Calculated properties

Calculations on Ag4Lu3LaO4 [I4mm] with rev-vdW-DF2 (remark: doubtful: it includes the strain energy of another functional's geometry) yield an energy of mixing from LaAgO and LuAgO in the P4/nmm structure of 9.773 meV/atom.